## Ni
DFT (LDA) results
magnetization M: 0.65 μB per atom
expt.: saturation moment per atom = 0.6 μB (bulk value)

## MnBi₂Te₄ (R3̄m, no. 166), two-dimensional structure, 2L
revTPSS results
magnetization M: 0.71 μB per atom

## (100) β-MnO₂ surface (P4₂/mnm, no. 136), 11.1 Å slab
PW91 results
remark: not the ground state
magnetization M: 1.00 μB per atom

## KFe2As2 (I4/mmm)
DFT-PBEsol results
magnetization M: 0.33 μB per atom

## V₃Al₃Bi₂Sb (C2, no. 5)
AM05 results
magnetization M: 0.14 μB per atom

## (010) NbMnP surface (Pnma, no. 62), 5.4 Å slab
DFT-PBE results
magnetization M: 0.82 μB per atom

## Fe₃MnPtNi (P4mm, no. 99)
DFT-PBEsol results
remark: doubtful
magnetization M: 1.01 μB per atom

## cubic Heusler Mn₃Ge (Fm3̄m, no. 225)
DFT-PBE results
remark: doubtful
magnetization M: 0.26 μB per atom
expt.: Mn3Ge (D0_22, I4/mmm): saturation moment per atom = 0.23 μB (298 K, composition Mn3.4Ge)

## (110) Mg₂CeLa surface (Fm3̄m, no. 225), 5.4 Å slab
WC results
remark: doubtful
magnetization M: 0.26 μB per atom

## MnCo₂Pd (P4mm, no. 99)
DFT-PBE results
magnetization M: 1.85 μB per atom

## MnP₂SnSeS₅, two-dimensional structure
DFT-r2SCAN results
magnetization M: 0.50 μB per atom

## Cu₂SeO₅ (C2/m, no. 12)
DFT (LDA) results
magnetization M: 0.00 μB per atom

## (111) L12 Fe₃Pd surface, 6.5 Å slab
DFT-PBE results
magnetization M: 2.25 μB per atom

## Rh₂CoCu₃Ni₂ (Fmm2, no. 42)
DFT-PBEsol results
magnetization M: 0.46 μB per atom

## Sr₃CdFe₂O₆ (C2/m, no. 12)
revPBE results
magnetization M: 0.55 μB per atom

## VTaO₄ (I4₁md, no. 109)
DFT-PBE results
magnetization M: 0.33 μB per atom

## BaMn₂P₂, (101)-oriented slab, thickness ≈ 7 Å, Sb substituted for the outermost P
RPBE results
magnetization M: 0.89 μB per atom

## (111) face-centered cubic Co surface, 8.1 Å slab
DFT-PBE results
magnetization M: 1.68 μB per atom

## MnAlGe, (100)-oriented slab, with a thickness of about 8 Å
DFT-r2SCAN results
magnetization M: 0.94 μB per atom

## Heusler Co2MnGa (Fm-3m), (110) surface, 4.0 Å film
DFT-PBEsol results
magnetization M: 1.28 μB per atom

## MnCoNi₂ (F4̄3m, no. 216)
DFT-PBEsol results
magnetization M: 1.50 μB per atom

## TiFeS₂ (P3̄m1, no. 164)
DFT-PBE results
magnetization M: 0.56 μB per atom

## HfVSe4 (P2/m), sheet, 2 layers
DFT (LDA) results
magnetization M: 0.18 μB per atom

## (100) Co₄Pd₃ surface (C2/m, no. 12), 5.2 Å slab
DFT-PBEsol results
magnetization M: 1.22 μB per atom